DFT results

crystal & case & functional & remark & result \\
\hline
aqueous HfF$_3$-OHf(OH)$_3$ + HCl reaction (Hf–O cleavage, HfO$_2$ cluster model) & route starting with metal binding of the new group, in 1 M pre-associated etchant with 3 extra explicit solvent waters & LC-ωPBE-D3(BJ)/SMD//B3LYP-D4 & this method missed its lab check; includes the metal's uptake of water; the metal may hold too few waters; forms with a further bridge, which can be much lower, were left out & Gibbs energy of the reactant complex relative to the separated reactants (25 °C) -129.2 kJ/mol; Gibbs energy of the first transition state relative to the separated reactants (Hf-Cl forms, 25 °C) -94.6 kJ/mol; Gibbs energy of the intermediate relative to the separated reactants (with the bond whole and a new group other than water on the metal, 25 °C) -154.5 kJ/mol; Gibbs energy of the second transition state relative to the separated reactants (Hf-O breaks, 25 °C) -88.1 kJ/mol; Gibbs energy of the product complex relative to the separated reactants (25 °C) -111.4 kJ/mol \\
rocksalt MgO & magnesium-site gallium (Ga$_{Mg}$), charge 0, spin 1/2, about Oh symmetry, nucleus: O with 6 Mg at 2.10 to 2.11 Å, 3.64 Å from the atom with the most spin, mean of 8 alike & r2SCAN on HSE06 geometries & this charge is never the stable one & quadrupole coupling eQVzz/h of ¹⁷O 0.01 MHz; net spin on the atom (in its Voronoi cell) 0.001 electrons \\
ZrSiO$_4$ in non-crystalline form & reaction Si-O + H2 → Si-H + H-O of one molecule with one Si-O bond, one site chosen for a low-lying TS, bond length 1.59 Å, attacked Si neighbors: 4 O, leaving O neighbors: 1 Si + 1 Zr, Si–O–Zr angle: 126° & rev-vdW-DF2 on r2SCAN+rVV10 geometries & the same calculation in r2SCAN+rVV10 missed its lab check on reaction energies; a learned potential made the glass; other bonds change too; the search is unsure in glasses with a metal; the attacked bond doesn't fully break & reaction energy (from the free gas and the empty glass, negative if favourable) 1.02 eV \\
Al(Me-amd)(CH$_3$) on the Al-terminated Ni$_2$Al$_3$(10-11) slab & Me-amd: N,N'-dimethylacetamidinate & rev-vdW-DF2 & this method missed its lab check & formation energy (against Al(s), CH4(g), NH3(g) and H2(g)) 1.79 eV \\